Simulation summary

Task: estimate the r2SCAN+rVV10//rev-vdW-DF2 result for the splitting of surface-bound AlH(CH<sub>3</sub>)<sub>2</sub> into surface-bound Al(CH<sub>3</sub>)<sub>2</sub> and H on the Al/Co-terminated (110) face of CoAl already carrying 6.6 CH<sub>3</sub> adsorbates per square nanometer (0.91 nm² of surface per periodic cell) (remark: the same calculation in rev-vdW-DF2 missed its lab check on clean surfaces' barriers; the layer rearranges into a higher form than its reference, and a lower one may exist; an adsorbed state may be short-lived; the slab's lower magnetic state isn't used).
Answer: E<sub>TS</sub> − E(separately adsorbed products) 0.14 eV

Task: estimate the RPBE//rev-vdW-DF2 result for the reaction HCOOH* → HCO* + OH* on Ir(111) precovered with 1.9 (MeCp) per nm² (1.61 nm² of surface per periodic cell).
Answer: E<sub>TS</sub> − E(separately adsorbed products) 0.40 eV

Task: estimate the optB88-vdW//rev-vdW-DF2 result for the splitting of surface-bound SiH<sub>3</sub>Cl into surface-bound SiH<sub>3</sub> and Cl on the Co/Si-terminated (100) face of CoSi already carrying 3.4 CO adsorbates per square nanometer (1.17 nm² of surface per periodic cell) (remark: the same calculation in rev-vdW-DF2 missed its lab check on clean surfaces' barriers; the barrier may be too high, as the path starts above the reactants' lowest state).
Answer: E<sub>TS</sub> − E(separately adsorbed products) 0.58 eV and apparent activation barrier, referenced to the gas-phase reactant -1.08 eV

Q: What does RPBE//rev-vdW-DF2 give for HCOOH* → HCOO* + H* on Mo(321) precovered with 7.2 Cl/nm² (1.11 nm² of surface per periodic cell) (remark: the top lies below the separated reactants or products)?
A: The E<sub>TS</sub> − E(separately adsorbed products) is 0.88 eV and the change in apparent activation energy relative to the clean surface, both measured from the gas phase is 0.32 eV.

Q: What does optB88-vdW//rev-vdW-DF2 give for the reaction HCl* → Cl* + H* on Ru/Si-terminated CsCl-type RuSi(110) precovered with 3.1 Cl per nm² (0.97 nm² cell) (remark: the same calculation in rev-vdW-DF2 missed its lab check on clean surfaces' barriers)?
A: The E<sub>TS</sub> − E(separately adsorbed products) is 0.97 eV and the change in apparent activation energy relative to the clean surface, both measured from the gas phase is 0.00 eV.

Task: estimate the optB88-vdW//rev-vdW-DF2 result for SiH<sub>3</sub>Cl* → SiH<sub>3</sub>* + Cl*, Ni/Si-terminated NiSi(111), 0.6 iPr-dad nm⁻² precoverage (1.54 nm² cell, iPr-dad: 1,4-diisopropyl-1,4-diazabutadiene) (remark: the same calculation in rev-vdW-DF2 missed its lab check on clean surfaces' barriers; the saddle is mainly another motion than the bond's breaking; further bonds break past the saddle).
Answer: E<sub>TS</sub> − E(separately adsorbed products) 1.61 eV and apparent activation barrier, referenced to the gas-phase reactant -0.24 eV

Task: estimate the rev-vdW-DF2 result for the splitting of surface-bound SiH<sub>3</sub>Cl into adsorbed SiH<sub>3</sub> and one chlorine adatom on the silicon-terminated (112) face of tetragonal WSi<sub>2</sub> precovered with 12.9 oxygen atoms per square nanometer (1.24 nm² of surface per periodic cell) (remark: this method missed its lab check on clean surfaces' barriers; the surface itself rearranges; may include a further rebuilding of the surface).
Answer: E<sub>TS</sub> − E(separately adsorbed products) 2.03 eV and apparent activation barrier, referenced to the gas-phase reactant 1.15 eV

Task: estimate the rev-vdW-DF2 result for the reaction Si2H6* → 2 SiH3* on Ru(10-15) precovered with 2.4 Me-amd per nm² (1.69 nm² cell, Me-amd: N,N'-dimethylacetamidinate) (remark: this method missed its lab check on clean surfaces' barriers; an adsorbed state may be short-lived; the barrier may be far too high, as the path may not begin at the reactant's lowest pose; only an estimate, as no saddle converged).
Answer: E<sub>TS</sub> − E(separately adsorbed products) 1.24 eV

Task: estimate the RPBE//rev-vdW-DF2 result for the reaction AlH(CH3)2* → AlH(CH3)* + CH3* on Al/Ni-terminated NiAl(110) precovered with 7.5 CH3 per nm² (0.94 nm² cell) (remark: the layer rearranges into a lower form than its reference; the barrier may be far too high, as the path may not begin at the reactant's lowest pose; counts from the reactant's rearranged layer; the top may be too high, as its layer is in a higher form than the reactant's).
Answer: E<sub>TS</sub> − E(separately adsorbed products) 1.12 eV